When tetragonal cesium superoxide is calculated with rev-vdW-DF2, the N(E) within ~0.2 eV of EF is 2.277 states/eV per atom and the ⟨vF⟩ is 0.951 10⁵ m/s.